Simulation summary

diamond(111) with one C–H bond at each surface C atom, band of the bend of CH bonded to three C (mixed with the motion of the slab's own bonds; 10 modes per cell) at the reacting site before the step C-H* + Hf(NMe2)4 → C-Hf(NMe2)3* + HNMe2, A_cell = 0.9 nm² by PBEsol → intensity-weighted mean harmonic frequency 1197 cm^-1
monoclinic HfO2 in No. 14, scandium atom occupying a hafnium lattice site neighboring a niobium atom occupying a hafnium lattice site, charge 0, atom: Sc with 7 O at 2.06 to 2.27 Å, part of the defect by r2SCAN → ground-state Bader charge of Sc 2.12 e
aqueous oxidation of the Si-H bond of Si-H at a corner of a ten-atom cage cut from silicon and capped with H, as on a (111) face (a cluster model of silicon) by H2O2 with HCl, 1 mol dm⁻³ preassociated etchant, 3 further water molecules treated explicitly, oxidation in one elementary step by PBE0-D3(BJ)/SMD//B3LYP-D4 (remark: this method missed its lab check; the change with temperature is unreliable; B3LYP-D4 and ωB97M-V disagree, so the saddle may be misplaced) → log10 of the Eyring rate constant per bond (s⁻¹) at 80 °C and 1 M preassociated etchant -5.5
Al3Hf in I4/mmm, free-standing 0.45 nm thick (101) film, D022 structure, 5 atomic layers, both faces Al-terminated and cut 0.90 Å above the next Al layer by r2SCAN (remark: this method missed its lab check on elements' work functions) → electron work function 4.03 eV
a single Sn adatom on Rh(110) by PBEsol (remark: the same calculation in r2SCAN+rVV10 missed its lab check on barriers) → E_d (hopping, easiest direction) 0.447 eV, activation energy for adatom hopping in the second easiest direction 1.352 eV, surface exchange barrier 0.943 eV
Pd in place of one Si atom 2.5 Å below the Si-terminated tetragonal WSi2(112) surface by BEEF-vdW on rescaled rev-vdW-DF2 geometries (remark: the same calculation in rev-vdW-DF2 missed its lab check on pure metals) → E_f(Pd_Si) with respect to solid Pd and Si 1.72 eV, E_seg (vs. equivalent site 4.4 Å deep, negative when this site is preferred) -0.38 eV
initially bare Co(0001), after adsorbing 9.5 Cl per nm², removal of one surface atom as CoCl2(g), 0.63 nm² cell by r²SCAN+rVV10 (remark: not checked against measurements; an upper bound) → energy of removal at the most favourable site found, using surface ligands where any are needed 3.07 eV
perovskite CaTiO3 with 6 Sr for Ca and 6 Hf for Ti in 8 formula units, one quasi-random cell, stress-free, space group P1, pseudocubic axes a ≤ b ≤ c by PBEsol (remark: not checked against measurements) → length of lattice vector a 3.995 Å, cell parameter along the b axis 4.003 Å, unit-cell dimension c 4.037 Å, volume per f.u. 64.55 Å3
bare (110) surface of RuAl, ordered monolayer of the carboxylic acid C7H5F9O2 (R-COOH → RCOO* + ½ H2, R = 1H,1H,2H,2H-perfluorohexyl), Γ = 2.66 molecules nm⁻², 1/cell by rev-vdW-DF2 (remark: this kind of calculation missed its lab check; r2SCAN+rVV10's magnetism here may be an artefact; such tilts were far too large) → polar angle of the tail axis measured from the substrate normal 63 °
initially unpassivated niobium (110) surface with iodine adsorbed to an areal density of 9.8 atoms/nm², A = 0.92 nm² per surface cell by r²SCAN+rVV10 (remark: a rebuilt layer, which a real surface needn't reach) → ⟨q_Bader⟩ before modification, lifted surface Nb bonded to 5 added I -0.10 e, post-modification mean Bader charge, lifted surface Nb bonded to 5 added I 0.97 e, initial (pre-modification) average length of the surviving Nb–Nb back bonds of a lifted surface Nb that gains 5 I from the added atoms 2.840 Å, average length of the intact Nb–Nb back bonds after surface modification, for a lifted surface Nb bonded to 5 added I 3.053 Å
hexagonal Ru in No. 194, unsupported (0001) film with a thickness of 2.99 nm, made, 14-atomic-layer slab, ordered F adsorption on the top side at a coverage of 7.9 × 10¹⁴ atoms/cm² by RPBE on rescaled r²SCAN geometries → DOS(E_F) normalised by the number of atoms in the conductor 0.995 states/(eV atom)
Ir(CH2CHCHCH2)Cp adsorbed on Ir(111) precovered with 1.9 (Cp) per nm², 1.61 nm² cell by rev-vdW-DF2 (remark: the layer has a lower arrangement that the search missed) → max. Ir-C bond length (adsorbate) 2.29 Å, longest C–C bond in the adsorbed species 1.44 Å
Si dangling bond (backed by two Si and one Ge) with added SH near the interface of SiO2 on Si0.5Ge0.5(001) strained to Si, z = 0.8 Å into Si0.5Ge0.5, with z = 0 at interface 2 by r2SCAN (remark: one site in one model; its depth differs with its charge; this method missed its lab check) → S–H bond length in charge state 0 1.343 Å, harmonic S-H stretch wavenumber, charge state 0 2670 cm^-1, fundamental S-H stretch frequency (anharmonic), charge state 0 2573 cm^-1, harmonic S-D stretch wavenumber at charge state 0 1917 cm^-1, anharmonic S-deuterium stretching vibrational frequency in the 0 charge state 1867 cm^-1
SiI3CH2CHCH2(ads) → SiI2CH2CHCH2(ads) + I(ads) on NiSi(010) (Ni/Si termination, b < a < c) by rev-vdW-DF2 (remark: this method missed its lab check) → barrier height from the adsorbed reactant to the transition state 0.19 eV, TS energy vs. gas-phase reactant -2.16 eV
single N2 molecule in an interstitial position in amorphous 1:1 In-Ga oxide by DD-PBE0 (remark: a learned potential made the glass; not checked against measurements; a lower hop is often missed; one hop doesn't show how mobile it is) → spread (1σ) over sites adjacent to voids in the lowest barrier for an elementary N2 diffusion step at charge 0 1.05 eV
an α-In2Se3-type monolayer of AlGaSSe2 (Se-Al-S-Ga-Se from the bottom), relaxed from a polar start, fourfold metal below and sixfold above by r²SCAN+rVV10 (remark: not checked against measurements; the polar form has no barrier to reversal; another form is lower than the polar one) → valence band edge E_v at the zone centre relative to the vacuum above the top surface -6.580 eV, E_C(M) − E_vac,top -4.880 eV
bare Cu(110), ordered monolayer of the carboxylic acid C13H26O2 (R-COOH → RCOO* + ½ H2, R = dodecyl) by r²SCAN+rVV10 on rev-vdW-DF2 geometries (remark: this kind of calculation missed its lab check) → surface coverage that minimizes the energy per molecule (out of 3.72, 4.46 and 5.58) 4.46 molecules/nm²
triclinic ordered GeSe0.25S0.75 in No. 2, nitrogen atom occupying a sulfur lattice site, alloy with ordered site occupancy, 2i crystallographic site with 3 adjacent germanium atoms, 2.44 Å away on average by HSE06 → minimum N–Ge interatomic distance in charge state 0 1.87 Å, distance of the N atom from the lattice site, charge 0 0.45 Å, minimum N–Ge interatomic distance in charge state -1 1.92 Å, distance of the N atom from the lattice site, charge -1 0.42 Å
H interstitial in amorphous In-W-Zn-O (In:W:Zn = 3:1:2), structure 1, 155 atoms per cell by r²SCAN + transition-state theory (remark: a learned potential made the glass; the activation energy is too high, to judge by measurements on In-Ga-Zn oxides) → log10(D [cm²/s]) (q = +1, T = 100 °C) -15.8, log10(D [cm²/s]) (q = +1, T = 200 °C) -12.9, log10(D [cm²/s]) (q = +1, T = 300 °C) -11.0, log10(D [cm²/s]) (q = +1, T = 400 °C) -9.7
Al7BN8 in Cm, Bi on Al's site, an ordered alloy, on the 4b site with 4 N neighbours at a mean 1.88 Å by HSE06 (remark: spin-orbit coupling matters here, and is left out; the host's gap may be too narrow) → (2+/+) CTL above the VBM 1.72 eV, (2+/+) CTL below the CBM 3.33 eV, (+/0) CTL above the VBM 1.99 eV, (+/0) CTL below the CBM 3.05 eV
F-substituted (4.3 N per nm², 3 F per N removed) AlN(10-10) with one F atop each top Al and one H atop each top N, A = 0.93 nm² per surface cell by r²SCAN+rVV10 (remark: a rebuilt layer, which a real surface needn't reach) → change in vacuum level on surface modification, aligned to the potential in the slab interior 0.25 eV
zincite (ZnO), magnesium atom occupying a zinc lattice site neighboring a silver atom occupying a zinc lattice site, charge 0, spin 1/2, about C1 symmetry, nucleus: Ag with 4 O at 2.08 to 2.29 Å, part of the defect and with the most spin by DD-PBE0 on HSE06 geometries → local spin population from Voronoi analysis 0.443 electrons
4H-SiC in No. 186, vanadium atom occupying a silicon lattice site neighboring a gallium atom occupying a silicon lattice site, 4H polytype, charge -1, spin 1/2, on the hexagonal site of Si and the quasi-cubic site of Si, about Cs symmetry, nucleus: Ga with 4 C at 1.99 to 2.02 Å, part of the defect, 3.08 Å from the atom with the most spin by HSE06 (remark: rough, as it's sensitive to the k-mesh; the isotropic part lacks core polarization) → ⁶⁹Ga A-tensor eigenvalue of least magnitude 1.27 MHz, ⁶⁹Ga principal hyperfine coupling constant (second largest in magnitude) 1.73 MHz, largest-magnitude principal value of the ⁶⁹Ga hyperfine tensor -4.35 MHz
elementary step H2O* + Cl* ⟶ HCl* + OH* on Cl-precovered Mo(110) at 8.9 Cl per nm², lateral cell area: 1.12 nm² by harmonic transition-state theory on rev-vdW-DF2 (remark: this method missed its lab check on clean surfaces' barriers; the layer rearranges into a higher form than its reference, and a lower one may exist) → log10 of the site-normalized forward rate constant in s⁻¹ at unit coverages, 200 °C 4.0, log10 of the site-normalized forward rate constant in s⁻¹ at unit coverages, 300 °C 4.9, log10 of the site-normalized forward rate constant in s⁻¹ at unit coverages, 400 °C 5.5, log10(k_rev/s⁻¹) at 300 °C, per site at unit coverages 5.0
CH3CH2CH on a tetragonal MoSi2(110) surface terminated by both Mo and Si atoms by rev-vdW-DF2 (remark: this method missed its lab check) → ΔE_f [CH4(g)/H2(g) reference] 1.57 eV
reaction AlH3(N(CH3)3)* → AlH2(N(CH3)3)* + H* on Al-terminated γ-TiAl(110) precovered with 3.7 N(CH3)2 per nm², lateral cell area: 1.37 nm² by rev-vdW-DF2 (remark: this method missed its lab check on clean surfaces' barriers; the layer rearranges into a higher form than its reference, and a lower one may exist) → TS energy vs. gas-phase reactant -1.27 eV, TS energy shift, covered minus clean surface, gas-referenced 0.41 eV
interstitial Si atom in the vicinity of the SiO2/Si3N4 interface, interface 1, 2.3 Å into a-Si3N4, charge +2: bonded to 2 N, charge -2: bonded to 1 N + 3 Si by HISS (remark: one site in one model; its rebonding leaves an atom further out short of a bond; the same calculation in HSE06 missed its lab check) → ε(+1/0) − E_VBM, a-Si3N4 3.02 eV
adsorbate-free TiN(100), reaction W(CO)6 → W(CO)5* + CO* (dissociative adsorption), lateral cell area of 1.16 nm² by RPBE//r²SCAN+rVV10 (remark: r2SCAN+rVV10 missed its lab check on barriers; a higher saddle may lie on the way; its electronic state is in doubt; the saddle covers only a later part of the step; the saddle may be that of another motion) → activation barrier relative to the start of the reaction pathway 0.05 eV, apparent activation energy (TS relative to the separated reactants) 0.79 eV, energetic span of the reaction path (largest rise from any state to a later one) 0.79 eV
baddeleyite (ZrO2), carbon atom occupying an oxygen lattice site, 3-fold Zr-coordinated O site, mean distance 2.09 Å, total magnetic moment 2 μB for q = +2 and 1 μB for q = +1, metastable configuration for q = +2 by HISS + one-dimensional multiphonon theory with HSE06 coupling (remark: one charge is never the lowest (negative U); other routes probably dominate; such values missed their lab check badly, and real capture can be far faster) → direct nonradiative multiphonon electron capture cross section at T = 300 K, initial charge state +2 7.1e-21 cm²
β-Si3N4(0001) with surface densities of 6.0 OH/nm² and 6.0 NH/nm², etch step (*N)2(*NH)SiF + HF(g) + NH3(g) → (*N)2SiF2···*NH2 + NH3(g) (HF adding across the Si-N back bond (to *NH), with NH3 as the proton's relay), A = 1.50 nm² per surface cell by HSE06-D3(BJ)//r²SCAN+rVV10 (remark: not checked against measurements; the surface is metastable, as it has a lower form) → reaction energy ΔE = E(separated products) − E(separated reactants) 0.33 eV, reaction energy to the adsorbed products, referenced to the separated reactants, excluding desorption -0.53 eV, desorption energy of the product molecule 0.87 eV
bare GaAs(110), surface Ga atom (bonded to 3 As, and to N of the adsorbate; 0.2 Å below the adsorbate-free surface's top heavy atom) beside intact adsorbed SiMe2(NMe2)2, coverage 0.74 per nm² by r²SCAN ΔSCF on r²SCAN+rVV10 geometries (remark: its lab check passed, but had no case like this) → Ga 2p3/2 core-level shift with respect to the substrate line 0.10 eV, initial-state contribution to the substrate-referenced gallium 2p3/2 binding-energy shift -0.17 eV, ΔBE_final(Ga 2p3/2) vs. substrate peak 0.27 eV
HfH(NH)Cl* → Hf(NH)Cl* + H* on Hf/N-terminated HfN(100) by harmonic transition-state theory on r²SCAN+rVV10//rev-vdW-DF2 (remark: the same calculation in rev-vdW-DF2 missed its lab check on barriers) → log10(k_f/s⁻¹) at 200 °C 4.1, log10(k_f/s⁻¹) at 300 °C 5.7, log10(k_f/s⁻¹) at 400 °C 6.9, log10(k_rev/s⁻¹) at 300 °C, per site at unit coverages 8.5